Computed values

r²SCAN+rVV10 shifted to the HSE06 gap predicts that SnAg$_2$RaSe$_4$ in #23 has a refractive index at 589 nm for light polarized along a of 2.99, an index of refraction for b-polarized light (589 nm) of 2.97 and a RI at 589 nm (along c) of 2.72.

r²SCAN shifted to the HSE06 gap with spin–orbit coupling gives MgBiO$_2$F in #99 an index of refraction at 589 nm for light polarized perpendicular to the c-axis of 2.09 and a RI at 589 nm (along c) of 1.91.

r²SCAN shifted to the HSE06 gap gives GaScCu$_2$O$_4$ in #164 an index of refraction at 589 nm for light polarized perpendicular to the c-axis of 2.30 and a RI at 589 nm (along c) of 2.08.

r²SCAN+rVV10 shifted to the HSE06 gap gives C$_{10}$H$_7$FN$_2$O$_2$ in #4 a refractive index for 589 nm light polarised at an angle of 25° to the a-axis of 1.57, an index of refraction for b-polarized light (589 nm) of 1.97 and a refractive index (589 nm, 28° from c) of 2.48.

r²SCAN+U shifted to the HSE06 gap predicts that URb$_2$Br$_2$Cl$_4$ in #12 has an index of refraction for b-polarized light (589 nm) of 1.71, a RI at 589 nm (along c) of 1.72 and a n(589 nm) for E ⊥ bc of 1.74.

r²SCAN shifted to the HSE06 gap gives Cu$_2$BaSiS$_4$ in #23 a refractive index at 589 nm for light polarized along a of 2.47, an index of refraction for b-polarized light (589 nm) of 2.42 and a RI at 589 nm (along c) of 2.47.

r²SCAN shifted to the HSE06 gap with spin–orbit coupling gives Cs2RbPbBr5 in Immm a refractive index at 589 nm for light polarized along a of 2.08, an index of refraction for b-polarized light (589 nm) of 1.85 and a RI at 589 nm (along c) of 1.87.

r²SCAN+U shifted to the HSE06 gap gives MnGeO$_4$ in #109 an index of refraction at 589 nm for light polarized perpendicular to the c-axis of 2.46 and a RI at 589 nm (along c) of 2.62.